Crystal & System & Functional & Re-Cl distance (bond that the reaction breaks) [Å] & Re-Cl Mayer bond order (bond that the reaction breaks) & Si-H distance (bond that the reaction breaks) [Å] & Si-H Mayer bond order (bond that the reaction breaks) & Re-H distance (bond that the reaction forms) [Å] & Re-H Mayer bond order (bond that the reaction forms) \\
\hline
pre-reaction complex of the gas-phase ligand exchange ReCl5 + SiH2Cl2 → ReHCl4 + SiHCl3 & triplet spin state & ωB97X-D3(BJ) & 2.30 & 1.00 & 1.47 & 0.93 & 3.49 & 0.00 \\